DFT results

[LDA] orthorhombic Co-Ni compound CoNi3 (100) surface (space group Imm2), film thickness 7.3 Å: electron work function = 4.37 eV
[HSE06] monoclinic CuSrBaAsO (space group Pm): Voigt–Reuss–Hill shear modulus = 32.74 GPa, VRH-averaged elastic modulus E = 82.21 GPa, formation energy referenced to the P21/m phases of Ba2CuAsO and Sr2CuAsO = 10.98 meV atom⁻¹, VRH Poisson's ratio = 0.255, polycrystalline P-wave velocity = 4.263 km s⁻¹, S-wave velocity of the polycrystalline material = 2.443 km s⁻¹
[PBEsol] cubic Nb-Rh compound Nb3Rh (space group Pm-3n), W(Nb), 16.7% W-doped: D(E) averaged from about 0.4 eV below to about 0.4 eV above E_F = 0.974 states/eV per atom
[HSE12s] rhombohedral Ni-Cu-Sn compound NiCu2Sn4 (0001) surface (space group R-3m), film thickness 8.8 Å: electron work function = 4.14 eV
[r2SCAN] Mg2Au (space group Pnma), neutral Mg vacancy (site 2 of 2), 24-atom cell, Mg-rich: formation enthalpy = 1.25 eV
[HSE06] ZnAl2O4 spinel (space group Fd-3m), Ti substituting for Zn, 1 in 8: calculated largest energy gap near the Fermi level = 4.752 eV, calculated HOMO-LUMO energy gap ΔE_HL = 1.272 eV, cell spin magnetic moment = 2 Bohr magnetons, maximum local spin moment = 1.442 Bohr magnetons
[rVV10] monoclinic Pt3VSSe7 (space group Pm), Vac(Se) (q = 0) (site 6 of 7), 24-site supercell: D(E) averaged from about 0.4 eV below to about 0.4 eV above E_F = 0.330 states/eV per atom, spin polarisation in the vicinity of the Fermi level = 29.90 %, cell spin magnetic moment = 2.125 Bohr magnetons, maximum local spin moment = 1.100 Bohr magnetons
[HSE06] Pb4CdS3Se2 (space group R3m), (11-20) surface, 8.3 Å film: mean nearest-neighbour distance = 2.693 angstrom, extent of the slab's atomic coordinates along the surface normal = 6.982 angstrom, minimum distance between any two atoms = 2.539 angstrom
[r2SCAN] hexagonal Zr-Cu-Al compound ZrCuAl (11-20) surface (space group P-6m2), film thickness 8.4 Å: electron work function = 4.27 eV
[r2SCAN] tellurium trioxide, N(O) in a sheet, 1/24 substitution: lattice constant a = 5.186 angstrom, thickness between the outermost atoms = 2.355 angstrom, average bond length at the dopant site (2 nearest neighbors) = 2.071 angstrom, relative change in area per atom = 0.394 %
[HSE06] trigonal Yb-Pd-Tl compound YbPdTl (space group P31m), Zn(Tl), 1/9 substitution: energy of substitution = 0.11 eV
[PET-MAD-S 1.6 (machine-learned potential)] RbNbCl6 (space group R-3m): K_0 = 13 GPa
[r2SCAN+SOC] rhombohedral Re3TaS4Te4 (space group R3m): D(E) averaged from about 0.4 eV below to about 0.4 eV above E_F = 0.390 states/eV per atom
[PBEsol] monoclinic Ti-Mn-Ir compound Ti5MnIr6 (001) surface (space group P2/m), film thickness 13.2 Å (remark: not the ground state): electron work function = 4.46 eV
[rev-vdW-DF2] Hf3Ge2 (space group P4/mbm), Re substituting for Ge, 1 in 12: D(E) averaged from about 0.4 eV below to about 0.4 eV above E_F = 0.636 states/eV per atom
[HSE06] CaLa2O2, (101) film, about 12 Å thick (on the ordered crystal's own axes): calculated energy gap = 0.00 eV
[rVV10] CuAl2-type NiTa2: D(E) averaged from about 0.4 eV below to about 0.4 eV above E_F = 0.933 states/eV per atom
[r2SCAN] Sc3Sb2Te (space group P63/mmc), P substituting for Te, 1 in 6: D(E) averaged from about 0.4 eV below to about 0.4 eV above E_F = 0.394 states/eV per atom
[r2SCAN+rVV10] tetragonal rubidium nickel oxide Rb3NiO2 (space group P4_12_12): maximum local spin moment = 0.843 Bohr magnetons
[PBEsol+DMFT] tetragonal W-Fe-Ir compound WFeIr2 (space group I4/mmm): calculated energy gap = 0.00 eV
[r2SCAN+D3(BJ)] triclinic Si2Te2I (space group P-1): m_h* (harmonic average over directions) = 0.517 m₀
[PBEsol+DMFT] orthorhombic Fe-Co-Ni-Pt compound Fe4Co3NiPt4 (space group Imm2): largest long-lived d-shell local moment in the paramagnetic state = 2.691 Bohr magnetons, largest instantaneous d-electron local moment = 2.872 Bohr magnetons
[PET-MAD-S 1.6 (machine-learned potential)] rhombohedral zirconium titanium platinum silicide ZrTiPt2Si2 (space group R3m): lowest Γ-point phonon frequency excluding acoustic modes (imaginary reported as negative) = 82.04 1/cm
[optB88-vdW] rhombohedral hafnium zirconium vanadium nitride Hf2ZrVN4 (space group R3m): D(E) averaged from about 0.4 eV below to about 0.4 eV above E_F = 0.497 states/eV per atom
[HSEsol] monoclinic Y-Cu-Zn compound Y3Cu4Zn2 (010) surface (space group C2/m), film thickness 8.5 Å: D(E) averaged from about 0.2 eV below to about 0.2 eV above E_F = 0.523 states/eV per atom
[HSE06] trigonal Au-Cu-Sn-Bi compound AuCu5Sn3Bi3 (space group P3m1), V(Cu) (q = 0) (site 4 of 5), pure-element reservoirs, 36-atom supercell (remark: doubtful: it includes the strain energy of another functional's geometry): formation enthalpy = 0.46 eV
[PBEsol] tetragonal Zn3Cd2S4Se (space group I-4m2): CBM effective mass = 0.13 m₀
[HISS] Ga5SbAs2Se3 (space group Pmm2): atomic volume = 24.8 Å³/atom
[HSE06] orthorhombic calcium titanate (space group Pnma), In(Ca), 1/8 substitution: energy of substitution = 5.50 eV
[SevenNet-l3i5 (machine-learned potential)] orthorhombic Ta-Ru-Co-Ni compound Ta2RuCoNi4 (space group Cmmm): K_0 = 222 GPa
[r2SCAN] monoclinic Fe-Co-Ni compound Fe3CoNi6 (010) surface (space group P2_1/m), film thickness 8.0 Å: surface energy σ = 2.18 J/m2
[r2SCAN] Ca2NF (space group Fd-3m), (001) surface, 4.9 Å film: conduction band minimum below the vacuum level = 1.47 eV